Calculated properties

Compound; Case; Functional; Remark; ΔE_des of the gaseous product [eV]
hydroxylated α-quartz SiO2(0001) with 9.7 geminal silanols per nm²; etch step (*O)2SiF2 + HF(g) + NH3(g) → (*O)SiF3 + *OH + NH3(g) (HF breaking the Si-O back bond, with NH3 as the proton's relay), 1.44 nm² surface cell; ωB97M-V//r2SCAN+rVV10 with a CCSD(T) cluster correction; "not checked against measurements; a better way to the gas may need less"; 0.55